Computed values

B4FePd3 [Pmm2] (120° spin-spiral state) was studied in GGA-PBEsol (remark: doubtful), where its relative energy ΔE (FM start = 0) equals -2.634 meV per Fe atom.

Within PET-OMat-S (machine-learned potential), Ba2WTiO6 [Fm-3m] (remark: without LO-TO splitting) is found to have a top zone-centre optical mode of 666 cm-1.

Within r²SCAN+D4, C4H5N3O5 [P-1] (remark: doubtful) is found to have a directionally averaged hole effective mass (harmonic mean) of 3.509 m₀.

ordered Sn0.375Ge0.625Te [Cm] was studied in PET-MAD-S 1.6 (machine-learned potential), where its ΔHf equals -0.12 eV/atom.

Within GGA-PBEsol, Co3Ge4RuY2 [P-4m2] (remark: doubtful) is found to have a near-Fermi-level density of states (DOS, window half-width ≈ 0.2 eV) of 0.577 states/eV per atom.

Within SG4, Ag2Ga2La [I4/mmm] is found to have a near-Fermi-level density of states (DOS, window half-width ≈ 0.2 eV) of 0.560 states/eV per atom.

Within r²SCAN+D3(BJ), C6H16O14 [P-1] (external pressure of 4 GPa) is found to have a theoretical lowest direct bandgap of 6.218 eV.

Al3Co2Fe [I4/mmm] was studied in HSE, where its ΔHf equals -0.28 eV/atom.

AuPdV2 [P4/mmm] (constrained to the V2PdCu lattice) was studied in HSEsol, where its second-order elastic constant C13 equals 257.0 GPa, its second-order elastic constant C33 equals 504.7 GPa, its second-order elastic constant C44 equals 182.4 GPa and its isotropic Poisson ratio (VRH) equals 0.323.

Within r²SCAN+rVV10, InSSbSe2 [P3m1] is found to have a lattice parameter a of 3.950 Å, a unit-cell edge length c of 9.415 Å, a mass per unit volume of 5.568 g/cc and a mean nearest-neighbor separation of 2.731 Å.

B4Cu2Mo [Immm] (uniaxial strain ∥ [010]: +1.5%) was studied in r²SCAN, where its lattice parameter a equals 3.040 Å, its lattice constant b equals 3.249 Å, its unit-cell edge length c equals 12.69 Å, its mass per unit volume equals 7.054 g/cc, its mean nearest-neighbor separation equals 1.948 Å and its shortest bond length from Cu to its first coordination sphere equals 2.148 Å.

Within GAM, Al3Zn3Zr2 [Pmmm] (under biaxial strain of +1.5% in the (100) plane) is found to have an average volume per atom of 17.1 Å³ per atom.

Within DFT-LDA, Zr2V2Ge3 [C2/m] is found to have a near-Fermi-level density of states (DOS, window half-width ≈ 0.2 eV) of 0.546 states/eV per atom.

Within MACE-MPA-0 (machine-learned potential), CdGe2PdPt [I-4m2] (remark: doubtful: it relaxed to a cell whose proportions differ from the given one's by over 8%; without LO-TO splitting) is found to have a top zone-centre optical mode of 239 cm-1.

Within r²SCAN+D3(BJ), C5H8NO3PS [P21/c] (external pressure of 3 GPa) is found to have a maximum first-shell bond length around oxygen of 1.599 Å and a relative volume variation of -10.99 %.

Within r²SCAN, BiGeIn [Cm] is found to have a bulk elastic modulus of 35 GPa.